1. Sr2PtAgN in P4/mmm: DFT-r2SCAN (remark: metallic, and in good metals electrons carry most of the heat) κe (Wiedemann–Franz, 300 K) 64 W/(m K), Pugh ratio (K/G) 2.00, longitudinal elastic wave velocity (vl) 3.96 km s⁻¹, vt 2.17 km s⁻¹, average sound velocity 2.42 km s⁻¹, characteristic Debye temperature Θ 255 K, theoretical minimum κL 0.58 W/(m K)
2. Hg2RhV2S6 in C2/m: r²SCAN+rVV10 E_form -0.67 eV atom⁻¹
3. NaBO2 in R-3c: DFT-r2SCAN incompressibility 54 GPa
4. Rb2NpO3 in Cmc2_1: DFT-r2SCAN volume 21.6 Å³ per atom
5. Ca2SnBi4 in I4/mmm: r²SCAN+rVV10 mean net atomic charge of Ca from Bader analysis 1.38 e, mean net atomic charge of Sn from Bader analysis -0.25 e, mean net atomic charge of Bi from Bader analysis -0.63 e
6. PbSn5Cl12 in C2/m: r²SCAN+rVV10 Cl 3p electron count per atom (filled states) 5.4, Cl 3p-band center vs. VBM (occupied states) -2.68 eV
7. Ba6Sr2Mg in C2/m: DFT-r2SCAN electron population outside the atomic regions per formula unit 0.21
8. Ca2MgAu2 in P4/mbm: DFT-r2SCAN Ca 3d projected DOS at the Fermi level (states/eV per Ca atom) 0.45, Au 5d projected DOS at the Fermi level (states/eV per Au atom) 0.038